Calculated properties

Q: What does HSE06-D3(BJ)//r2SCAN+rVV10 with a ωB97M-V cluster correction give for the etch step (*Si)2(*SiBr)SiBr + H2O(g) + H2O(g) → (*Si)2(*SiBr)Si(OH) + HBr(g) + H2O(g) (H2O replacing Br, with a second H2O as the proton's relay) on Si(100)-(2×1), with one Br on each dimer atom (1.18 nm² cell) (remark: r2SCAN+rVV10 missed its lab check on barriers)?
A: The E_act (adsorbed reactants → TS) is 0.72 eV, the transition-state energy relative to the separated reactants is 0.19 eV, the reverse barrier from the adsorbed products is 0.60 eV and the overall reaction barrier, taken as the greatest climb from any state to a later one on the energy profile including desorption is 0.76 eV.

Task: estimate the HSE06-D3(BJ)//r2SCAN+rVV10 with a CCSD(T) cluster correction result for the etch step (*O)3SiF + HCl(g) → (*O)2SiClF + *OH (HCl breaking the Si-O back bond) on α-cristobalite SiO2(101) surface with 4.9 NH2 groups per nm² (1.63 nm² cell) (remark: r2SCAN+rVV10 missed its lab check on barriers; a proton is already shared or passed in the adsorbed state; the surface is metastable, as it has a lower form).
Answer: E_act (adsorbed reactants → TS) 1.80 eV

Task: estimate the HSE06-D3(BJ)//r2SCAN+rVV10 with a ωB97M-V cluster correction result for the etch step (*Ge)2(*GeH)Ge(OH) + HF(g) + HF(g) → (*Ge)2(*GeH)GeF + HF(g) + H2O(g) (HF replacing OH, with a second HF as the proton's relay) on germanium (100)-(2×1) surface whose dimers each carry one OH and one H, with OH always on the same side of the row (at the Ge that starts bonded to O at 1.80, Ge at 2.44, Ge at 2.45 and Ge at 2.52 Å, whose 1.80 Å bond breaks, 1.28 nm² cell) (remark: r2SCAN+rVV10 missed its lab check on barriers).
Answer: E_act (adsorbed reactants → TS) 0.66 eV, transition-state energy relative to the separated reactants -0.87 eV, reverse barrier from the adsorbed products 0.34 eV and overall reaction barrier, taken as the greatest climb from any state to a later one on the energy profile including desorption 1.27 eV